formula & symmetry & theory & CIELAB lightness L* & color coordinate a* & b* value & CIELAB chroma \\
\hline
La$_3$SnN & #194 & r2SCAN+rVV10 & 68 & 1 & 0.00 & 1 \\
TiCoCuGa & F-43m & DFT-r2SCAN & 73 & 1 & 2 & 2 \\
IrPdSb4 & P21/c & DFT-r2SCAN & 80 & -1 & 2 & 3 \\
CuPdSe & C2/m & DFT-r2SCAN & 74 & -1 & 7 & 7 \\
ordered Ba$_{0.5}$Ca$_{0.5}$GaAl & #164 & DFT-r2SCAN & 67 & 11 & -6 & 12 \\
Ba$_4$AgZn & #123 & r2SCAN+rVV10 & 75 & 2 & 6 & 6 \\
Ac2Pd2Au & Cmmm & DFT-r2SCAN & 74 & 0.00 & 7 & 7 \\
Ni$_7$AlAs$_2$Te$_2$ & #139 & DFT-r2SCAN & 84 & 0.00 & 6 & 6 \\
V$_5$Mo$_4$Mn & #123 & DFT-r2SCAN & 81 & -1 & 3 & 3 \\
L21 ErAu$_2$In & - & DFT-r2SCAN & 90 & -4 & 16 & 17 \\
Y$_3$RhAl$_3$Sn$_2$ & #189 & DFT-r2SCAN & 75 & 2 & -1 & 3 \\
Ti$_2$FeNi & #225 & DFT-r2SCAN & 77 & 0.00 & 1 & 1 \\
YSc$_2$In & #71 & DFT-r2SCAN & 77 & 0.00 & 4 & 4 \\
TbReB$_4$ & #55 & DFT-r2SCAN & 72 & -1 & 2 & 2 \\
Y$_2$Au$_3$GaAl$_4$ & #115 & DFT-r2SCAN & 76 & 1 & 0.00 & 1 \\
Ta$_2$NiPd$_6$ & #136 & DFT-r2SCAN & 79 & 0.00 & -1 & 1 \\